Computed values

* the reaction cyclo[C(CC)CHCHCHCHCH]* → cyclo[C(CC)CCHCHCHCH]* + H* on Mo(111): harmonic transition-state theory on RPBE//rev-vdW-DF2 log10 of the forward rate constant in s⁻¹ (200 °C) 7.3, log10 of the forward rate constant in s⁻¹ (300 °C) 8.4, log10 of the forward rate constant in s⁻¹ (400 °C) 9.1
* reaction Ru(Me-amd)(CO)2* → Ru(Me-amd)(CO)* + CO* on Ru(10-11), Me-amd: N,N'-dimethylacetamidinate: harmonic transition-state theory on RPBE//rev-vdW-DF2 log10 of the forward rate constant in s⁻¹ (200 °C) 11.3, log10 of the forward rate constant in s⁻¹ (300 °C) 11.7, log10 of the forward rate constant in s⁻¹ (400 °C) 11.9
* the reaction Ir(CH2CHCH2)2(CH2CCH2)* → Ir(CH2CHCH2)2* + CH2CCH2* on Ir(211): harmonic transition-state theory on rev-vdW-DF2 (remark: this method missed its lab check on barriers) log10 of the forward rate constant in s⁻¹ (200 °C) 11.9, log10 of the forward rate constant in s⁻¹ (300 °C) 12.1, log10 of the forward rate constant in s⁻¹ (400 °C) 12.3, log10 of the backward rate constant in s⁻¹ (300 °C, per site at unit coverages) 8.0
* reaction NbCp(CO)4* → Nb(cyclo[CCHCHCHCH])(CO)4* + H* on Si-terminated NbSi2(10-12): harmonic transition-state theory on r2SCAN+rVV10//rev-vdW-DF2 (remark: the same calculation in rev-vdW-DF2 missed its lab check on barriers; the surface itself rearranges; the barrier may be far too high, as the path may not begin at the reactant's lowest pose; only an estimate, as no saddle converged) log10 of the forward rate constant in s⁻¹ (200 °C) 3.4, log10 of the forward rate constant in s⁻¹ (300 °C) 4.8, log10 of the forward rate constant in s⁻¹ (400 °C) 5.8, log10 of the backward rate constant in s⁻¹ (300 °C, per site at unit coverages) 2.3, log10 of the reaction probability per collision from the gas (300 °C) -0.2
* H-H bond scission in adsorbed H2 to give 2 H* on Rh(111) precovered by 7.9 O nm⁻², surface cell area 1.01 nm²: harmonic transition-state theory on RPBE//rev-vdW-DF2 (remark: the layer rearranges into a higher form than its reference, and a lower one may exist; the search may have missed a lower arrangement of the layer; getting through the layer probably has a higher barrier) log10 of the forward rate constant in s⁻¹ (200 °C) 6.0, log10 of the forward rate constant in s⁻¹ (300 °C) 6.7, log10 of the forward rate constant in s⁻¹ (400 °C) 7.2, log10 of the backward rate constant in s⁻¹ (300 °C, per site at unit coverages) 9.2, log10 of the reaction probability per collision from the gas (300 °C, if the layer doesn't block it) -5.7
* MoSi2(110) surface step (CH3)3CNH2(a) → (CH3)3CNH(a) + H(a) (tetragonal phase, Mo/Si-terminated): harmonic transition-state theory on rev-vdW-DF2 (remark: this method missed its lab check on barriers) log10 of the forward rate constant in s⁻¹ (200 °C) 0.2, log10 of the forward rate constant in s⁻¹ (300 °C) 2.4, log10 of the forward rate constant in s⁻¹ (400 °C) 3.9, log10 of the backward rate constant in s⁻¹ (300 °C, per site at unit coverages) 2.6, log10 of the reaction probability per collision from the gas (300 °C) -3.5